La2BiV3O12 (C2/c), temperature: 300 by hybrid DFT (HSE06) => lattice thermal conductivity along c at 300 K by the Boltzmann equation in HSE06 1.41 W/(m K)